- Hg2SiS4 (I-42m): r2SCAN elastic stiffness coefficient c13 34.16 GPa, elastic stiffness coefficient c33 52.79 GPa, elastic stiffness coefficient c44 22.86 GPa, Poisson's ratio (Voigt–Reuss–Hill average) 0.330, longitudinal sound speed in the polycrystalline material 3.231 km/s, transverse elastic wave velocity in the polycrystal 1.628 km/s